Simulation summary

| compound | symmetry | case | method | remark | result |
|---|---|---|---|---|---|
| Zn2PtCo | Fm-3m, No. 225 | (110) slab, 4.2 Å thick film | r2SCAN meta-GGA | - | workfunction 4.55 eV |
| ordered HfS0.75SeTe0.25 | Pm, No. 6 | Se_{S}[0] center (site 3 of 3), supercell size: 24 atoms | r²SCAN+D3(BJ) | - | average outward displacement of the defect's nearest neighbors 0.030 Å; maximum host-atom displacement Δr_max 0.039 Å |
| Ga6As5Sb | Pmm2, No. 25 | V_{As}[0] center (site 2 of 3), supercell size: 24 atoms | r2SCAN meta-GGA | - | average outward displacement of the defect's nearest neighbors -0.223 Å; maximum host-atom displacement Δr_max 0.629 Å |
| Co4RuZr5 | P4/mmm, No. 123 | (110) slab, 9.0 Å thick film | r²SCAN+rVV10 | - | D(E) averaged from about 0.2 eV below to about 0.2 eV above E_F 0.659 states/eV per atom; spin polarization near the Fermi level 9.61 %; maximum atom-resolved spin moment 1.468 Bohr magnetons |
| Zr4C3P | R-3m, No. 166 | (11-20) slab, 5.1 Å thick film | HSE06 hybrid DFT | - | D(E) averaged from about 0.2 eV below to about 0.2 eV above E_F 0.307 states/eV per atom |
| InPt2Y2 | P4/mbm, No. 127 | (100) slab, 3.8 Å thick film | WC | doubtful | D(E) averaged from about 0.2 eV below to about 0.2 eV above E_F 0.844 states/eV per atom |
| NbTiHf2N4 | I-4m2, No. 119 | (100) slab, 4.4 Å thick film | r2SCAN meta-GGA | - | γ_surf 1.46 J/m2 |
| Cu2InGaSe2Te2 | C2 | (100) surface, 11.8 Å film | PBEsol+D3 | - | computed direct band gap 1.018 eV |